{"compound": "Ag1 Hg2 Pd3", "space_group": "Cmmm, #65", "method": "DFT-r2SCAN", "ε1 at 633 nm": -5.4, "imaginary permittivity ε″ at 633 nm": 15}
{"compound": "Ba1 F1 P1 Rh1", "space_group": "P4/nmm, #129", "method": "DFT-r2SCAN", "Vzz at the Ba nucleus [×10²¹ V/m²]": -8.09, "EFG asymmetry (Ba)": 0.00, "magnitude of the Ba quadrupole coupling constant [MHz]": 46.2, "position of the highest-frequency peak in the barium NQR spectrum [MHz]": 23.1, "Vzz at the Rh nucleus [×10²¹ V/m²]": 0.47, "EFG asymmetry (Rh)": 0.00}